Computed values

CuBe2BS4 (Pmn21), temperature: 300, bands: hse06, carriers: holes, doping: 19 by AMSET (r2SCAN's bands fitted to HSE06's, with spin-orbit coupling) -> rate at which polar phonons scatter holes in the pure crystal at 300 K 10.3 per ps, Seebeck coefficient with 10¹⁹ holes per cm³ at 300 K by AMSET 358 μV/K
molybdenum sulfide selenide (P-3m1, #164), temperature: 300, bands: hse06, carriers: holes, doping: 19 by AMSET (r2SCAN's bands fitted to HSE06's, with spin-orbit coupling) -> rate at which polar phonons scatter holes in the pure crystal at 300 K 1.7 per ps, Seebeck coefficient with 10¹⁹ holes per cm³ at 300 K by AMSET 324 μV/K
Bi2 I2 Mg1 (R-3m, #166), temperature: 300, bands: hse06, carriers: holes, doping: 19 by AMSET (r2SCAN's bands fitted to HSE06's, with spin-orbit coupling) -> rate at which polar phonons scatter holes in the pure crystal at 300 K 35.8 per ps, Seebeck coefficient with 10¹⁹ holes per cm³ at 300 K by AMSET 252 μV/K